melilite-type La$_{2}$Be$_{2}$GeO$_{7}$, temperature: 300 by Boltzmann equation in r2SCAN => κ$_{l}$,avg (300 K, phonon BTE, r2SCAN) 7.01 W/(m·K), lattice thermal conductivity along the least conductive direction at room temperature (r2SCAN) 6.90 W/(m·K), r2SCAN Boltzmann-transport lattice thermal conductivity anisotropy (highest/lowest direction) at room temperature 1.06, mean relative phonon linewidth at room temperature (BTE, r2SCAN) 1.97 %, off-diagonal fraction κ$_{OD}$/κ$_{L}$ at room temperature (BTE, r2SCAN) 5.67 %
ThZnSbN (space group P4/nmm), temperature: 300 by Boltzmann equation in r2SCAN => κ$_{l}$,avg (300 K, phonon BTE, r2SCAN) 4.63 W/(m·K), lattice thermal conductivity along the least conductive direction at room temperature (r2SCAN) 1.44 W/(m·K), ratio of the largest to the smallest principal lattice thermal conductivity at room temperature calculated with r2SCAN 4.3, mean fractional phonon linewidth ⟨Γ/ω⟩ at room temperature from r²SCAN 2.0 %, off-diagonal fraction κ$_{OD}$/κ$_{L}$ at room temperature (BTE, r2SCAN) 2.35 %
MgZn2O3 (space group P63mc), temperature: 300, grain: 20 by Boltzmann equation in r2SCAN => κ$_{l}$,avg (300 K, phonon BTE, r2SCAN) 35.05 W/(m·K), lattice contribution to the thermal conductivity along the least conducting axis at room temperature, calculated by solving the BTE with the r²SCAN functional 25.69 W/(m·K), r2SCAN Boltzmann-transport lattice thermal conductivity anisotropy (highest/lowest direction) at room temperature 1.55, mean relative phonon linewidth at room temperature (BTE, r2SCAN) 0.84 %, off-diagonal fraction κ$_{OD}$/κ$_{L}$ at room temperature (BTE, r2SCAN) 0.48 %, average lattice thermal conductivity at room temperature for a grain size of 20 nm (r2SCAN) 9.4 W/(m·K)
AlVO$_{2}$(OH)$_{2}$ (space group C2/m), temperature: 300 by Boltzmann equation in r2SCAN+rVV10 (remark: without scattering by spins) => κ$_{l}$,avg (300 K, phonon BTE, r2SCAN) 48.88 W/(m·K), vdW-corrected r2SCAN phonon thermal conductivity κ$_{ph}$ in the direction of poorest heat conduction at room temperature 23.84 W/(m·K), r2SCAN Boltzmann-transport lattice thermal conductivity anisotropy (highest/lowest direction) at room temperature 2.61
chalcopyrite CuBSe$_{2}$ (space group I$\bar{4}$2d), temperature: 300 by Boltzmann equation in r2SCAN => κ$_{l}$,avg (300 K, phonon BTE, r2SCAN) 7.24 W/(m·K), lattice contribution to the thermal conductivity along the least conducting axis at room temperature, calculated by solving the BTE with the r²SCAN functional 6.90 W/(m·K), r2SCAN Boltzmann-transport lattice thermal conductivity anisotropy (highest/lowest direction) at room temperature 1.15, mean relative phonon linewidth at room temperature (BTE, r2SCAN) 1.38 %, off-diagonal fraction κ$_{OD}$/κ$_{L}$ at room temperature (BTE, r2SCAN) 2.65 %
CuHgAlTe$_{3}$ (space group P222$_{1}$), temperature: 300 by Boltzmann equation in r2SCAN => κ$_{l}$,avg (300 K, phonon BTE, r2SCAN) 0.67 W/(m·K), lattice contribution to the thermal conductivity along the least conducting axis at room temperature, calculated by solving the BTE with the r²SCAN functional 0.26 W/(m·K), r2SCAN Boltzmann-transport lattice thermal conductivity anisotropy (highest/lowest direction) at room temperature 3.35, mean fractional phonon linewidth ⟨Γ/ω⟩ at room temperature from r²SCAN 4.5 %, off-diagonal fraction κ$_{OD}$/κ$_{L}$ at room temperature (BTE, r2SCAN) 19.99 %
Ge$_{2}$SiO$_{6}$ (space group P4$_{2}$/mnm), temperature: 300, grain: 20 by Boltzmann equation in r2SCAN => κ$_{l}$,avg (300 K, phonon BTE, r2SCAN) 36.44 W/(m·K), lattice contribution to the thermal conductivity along the least conducting axis at room temperature, calculated by solving the BTE with the r²SCAN functional 33.47 W/(m·K), r2SCAN Boltzmann-transport lattice thermal conductivity anisotropy (highest/lowest direction) at room temperature 1.27, mean relative phonon linewidth at room temperature (BTE, r2SCAN) 0.74 %, off-diagonal fraction κ$_{OD}$/κ$_{L}$ at room temperature (BTE, r2SCAN) 1.36 %, average lattice thermal conductivity at room temperature for a grain size of 20 nm (r2SCAN) 10.2 W/(m·K)
Ca3N2 (space group Pbca), temperature: 300 by Boltzmann equation in r2SCAN => κ$_{l}$,avg (300 K, phonon BTE, r2SCAN) 4.47 W/(m·K), lattice contribution to the thermal conductivity along the least conducting axis at room temperature, calculated by solving the BTE with the r²SCAN functional 4.16 W/(m·K), r2SCAN Boltzmann-transport lattice thermal conductivity anisotropy (highest/lowest direction) at room temperature 1.18, mean fractional phonon linewidth ⟨Γ/ω⟩ at room temperature from r²SCAN 2.3 %, proportion of the phonon thermal conductivity due to interband tunnelling at room temperature in r2SCAN 15 %
ordered Ga$_{0.5}$Al$_{0.5}$BO$_{3}$ (space group R$\bar{3}$), temperature: 300, grain: 20 by Boltzmann equation in r2SCAN => κ$_{l}$,avg (300 K, phonon BTE, r2SCAN) 20.78 W/(m·K), lattice contribution to the thermal conductivity along the least conducting axis at room temperature, calculated by solving the BTE with the r²SCAN functional 19.61 W/(m·K), r2SCAN Boltzmann-transport lattice thermal conductivity anisotropy (highest/lowest direction) at room temperature 1.09, mean relative phonon linewidth at room temperature (BTE, r2SCAN) 0.82 %, off-diagonal fraction κ$_{OD}$/κ$_{L}$ at room temperature (BTE, r2SCAN) 1.65 %, average lattice thermal conductivity at room temperature for a grain size of 20 nm (r2SCAN) 7.6 W/(m·K)
Mg$_{2}$AlO$_{2}$(BO$_{3}$) (space group Pbam), temperature: 300 by Boltzmann equation in r2SCAN => κ$_{l}$,avg (300 K, phonon BTE, r2SCAN) 19.14 W/(m·K), lattice thermal conductivity along the least conductive direction at room temperature (r2SCAN) 12.14 W/(m·K), ratio of the largest to the smallest principal lattice thermal conductivity at room temperature calculated with r2SCAN 2.4, mean fractional phonon linewidth ⟨Γ/ω⟩ at room temperature from r²SCAN 1.0 %, off-diagonal fraction κ$_{OD}$/κ$_{L}$ at room temperature (BTE, r2SCAN) 6.00 %
Be2BO2(BO3) (space group Ima2), temperature: 300 by Boltzmann equation in r2SCAN => κ$_{l}$,avg (300 K, phonon BTE, r2SCAN) 19.08 W/(m·K), lattice thermal conductivity along the least conductive direction at room temperature (r2SCAN) 9.80 W/(m·K), r2SCAN Boltzmann-transport lattice thermal conductivity anisotropy (highest/lowest direction) at room temperature 2.89, mean relative phonon linewidth at room temperature (BTE, r2SCAN) 1.51 %, off-diagonal fraction κ$_{OD}$/κ$_{L}$ at room temperature (BTE, r2SCAN) 2.41 %
WB$_{6}$O$_{12}$ (space group R$\bar{3}$), temperature: 300 by Boltzmann equation in r2SCAN => κ$_{l}$,avg (300 K, phonon BTE, r2SCAN) 2.44 W/(m·K), lattice thermal conductivity along the least conductive direction at room temperature (r2SCAN) 2.12 W/(m·K), ratio of the largest to the smallest principal lattice thermal conductivity at room temperature calculated with r2SCAN 1.5, mean fractional phonon linewidth ⟨Γ/ω⟩ at room temperature from r²SCAN 3.2 %, off-diagonal fraction κ$_{OD}$/κ$_{L}$ at room temperature (BTE, r2SCAN) 14.33 %
tetragonal TlInSe2 (space group I4/mcm), temperature: 300 by Boltzmann equation in r2SCAN+rVV10 => κ$_{l}$,avg (300 K, phonon BTE, r2SCAN) 0.75 W/(m·K), lattice contribution to the thermal conductivity along the least conducting axis at room temperature, calculated by solving the BTE with the r²SCAN functional 0.38 W/(m·K), r2SCAN Boltzmann-transport lattice thermal conductivity anisotropy (highest/lowest direction) at room temperature 3.96, mean relative phonon linewidth at room temperature (BTE, r2SCAN) 6.12 %, off-diagonal fraction κ$_{OD}$/κ$_{L}$ at room temperature (BTE, r2SCAN) 11.63 %
WMoSe2S2 (space group Pm), temperature: 300 by Boltzmann equation in r2SCAN+rVV10 => κ$_{l}$,avg (300 K, phonon BTE, r2SCAN) 40.75 W/(m·K), vdW-corrected r2SCAN phonon thermal conductivity κ$_{ph}$ in the direction of poorest heat conduction at room temperature 2.78 W/(m·K), r2SCAN Boltzmann-transport lattice thermal conductivity anisotropy (highest/lowest direction) at room temperature 24.35
BeSiS$_{3}$ (space group P4$_{2}$/mcm), temperature: 300 by Boltzmann equation in r2SCAN => κ$_{l}$,avg (300 K, phonon BTE, r2SCAN) 18.12 W/(m·K), lattice thermal conductivity along the least conductive direction at room temperature (r2SCAN) 17.1 W/(m·K), r2SCAN Boltzmann-transport lattice thermal conductivity anisotropy (highest/lowest direction) at room temperature 1.17, mean relative phonon linewidth at room temperature (BTE, r2SCAN) 0.52 %, off-diagonal fraction κ$_{OD}$/κ$_{L}$ at room temperature (BTE, r2SCAN) 1.33 %
Ge$_{4}$WO$_{11}$ (space group P$\bar{1}$), temperature: 300 by Boltzmann equation in r2SCAN => κ$_{l}$,avg (300 K, phonon BTE, r2SCAN) 13.88 W/(m·K), lattice thermal conductivity along the least conductive direction at room temperature (r2SCAN) 9.60 W/(m·K), r2SCAN Boltzmann-transport lattice thermal conductivity anisotropy (highest/lowest direction) at room temperature 1.80, mean relative phonon linewidth at room temperature (BTE, r2SCAN) 1.03 %, off-diagonal fraction κ$_{OD}$/κ$_{L}$ at room temperature (BTE, r2SCAN) 4.09 %